trigonal ordered K₀.₅Li₀.₅FeBr₄ (P-3) | r2SCAN+U+rVV10 | electron effective mass: 23.00 m_e
trigonal Cs₂PtAs₂S₆ (P-3) | r2SCAN+rVV10 | electron effective mass: 0.92 m_e
monoclinic CsKCN₂ (Cm) | DFT-r2SCAN | electron effective mass: 0.62 m_e
rhombohedral K₄Y₃UTe₈ (R-3m) | r2SCAN+rVV10 | electron effective mass: 0.51 m_e
orthorhombic Cs₂PtBr₃Cl (Amm2) | r2SCAN+rVV10 | electron effective mass: 0.91 m_e
BaNdInO4 (P21/c) | DFT-r2SCAN | electron effective mass: 0.37 m_e
monoclinic CaMnP₂O₇ (P2₁/c) | r2SCAN+U | electron effective mass: 0.52 m_e
orthorhombic Mg₂MnSe₃ (Imm2) | r2SCAN+rVV10 | electron effective mass: 0.58 m_e